Simulation summary

Calculations on three-coordinated O vacancy next to the Ti dopant in HfO₂ (Δμ(O) = −4 eV) with VASP (HSE06 single points, Freysoldt) yield a structural relaxation energy associated with the first electron of 1.13 eV, an optical trap depth E_opt for the first electron of 3.38 eV and an E_bind of 0.456 eV.
With VASP (PBEsol), we obtain for antimony-doped MoTe₂ with a dopant concentration of 10^18.5 cm⁻³, grown at 650 °C and anion share 0 (remark: an upper limit) a base-10 logarithm of the compensating charge per cubic centimeter of 12.
Calculations on Ni₅Al₄As [No. 123] with r²SCAN yield a magnetic moment of 0.0 μ_B/atom.
Calculations on Rb₂Yb₅Si₁₂ [No. 115] (spin-restricted) with r2SCAN+rVV10 yield a formation energy from the elements of -0.5 eV per atom.
With vdW-DF-cx, we obtain for YTeCl [No. 11] a density of 4.19 g/cm³.
Calculations on Pr₂Co₂Si₂I [No. 139] with r²SCAN yield a formation energy from the elements of -0.8 eV per atom.
With our DFT code (PBE-D3), we obtain for B(SMe)3, 100 °C an E_saddle (oxide) of 0.63 eV, an energy change for the reaction on oxide of -0.35 eV and a common logarithm of the selectivity for the oxide surface of -1.96.
With r²SCAN, we obtain for Si: silicon with 1 N and 2 S added, and 4 Si removed, in charge state +1, structure 34ea7d a total energy change from the initial state of -0.92 eV.
Calculations on NbIO₆ [No. 148] with r2SCAN+rVV10 yield a magnetic moment of 0.0 μ_B/atom.
With r2SCAN+rVV10, we obtain for the Ba₃PtO (110) surface [No. 63] a surface energy σ of 0.4 J/m2.
Calculations on MgPtAl [No. 62] with r²SCAN yield a cell volume per atom of 17 Å^3/atom.
Calculations on Na₃AuS₂ [No. 167] with HSE yield a computed VBM–CBM gap of 3.5 eV.